Calculated properties

formula; space group; method; mean Bader basin volume V_Bader of Na [Å³]; mean Bader basin volume V_Bader of Tl [Å³]; mean Bader basin volume V_Bader of Mo [Å³]; mean Bader basin volume V_Bader of O [Å³]
NaTl3Mo2O8; P-3m1; r2SCAN; 8.7; 27.9; 10.8; 16.8